At the r2SCAN level, the (100) surface of ScZr3N4 (space group Pm-3m) (remark: on the ScZrN2 side of (100), with the saddle 0.56 eV below the gas) shows a dissociative adsorption barrier of gas-phase H2O (r2SCAN) of 0.00 eV.
According to r2SCAN, tetragonal Ni2LaSi2(1 0 5) surface (space group I4/mmm) (no spin) has an E_surf of 1.4 J m⁻².
At the r²SCAN+rVV10 level, C2H4O2N2 (space group P21/c) shows a compression modulus of 18 GPa.
According to DD-r²SCANH with spin-orbit coupling, pyrochlore Ti2Y2O7 (space group Fd-3m) has a difference between the lowest direct and fundamental band gaps (E_dir − Eg) in DD-r2SCANH of 0.00 eV.
At the r2SCAN level, the (11-21) surface of Sc2Ni12P7 (space group P-6) (no spin) shows an E_surf of 1.6 J m⁻².
According to the study of a defect (r²SCAN+rVV10, against HSE06's band edges), a substitutional carbon impurity at the phosphorus site in orthorhombic ordered InAs0.75P0.25 (space group Pmm2) has a defect formation energy at mid-gap under the most favorable growth conditions of 2.53 eV and an E_form (lowest-energy defect site, midgap EF, growth conditions favouring the defect) of 2.53 eV.
At the r2SCAN level, tetragonal Pd5CaGe2 (space group I4/mmm) shows a compression modulus of 117 GPa.
At the r2SCAN level, orthorhombic Sn3InY2 (space group Cmmm) shows a G-modulus of 30 GPa and an elastic modulus of 77 GPa.
At the r²SCAN+rVV10 level, cubic La3SiBr3 (space group Pm-3m) shows a G-modulus of 28 GPa and an elastic modulus of 71 GPa.
At the r²SCAN+rVV10 level, orthorhombic ordered Ga0.5Al0.5N(1 2 0) surface (space group Pna21) shows an E_surf of 2.3 J m⁻².
At the r2SCAN level, the (010) surface of Mn4Ru3Ga2 (space group P-1) shows an E_surf of 1.8 J m⁻².
At the r²SCAN0 level, rhombohedral GaSc15Mg8O32 (space group R-3m) shows a total magnetic moment per atom of 0.0 Bohr magnetons per atom.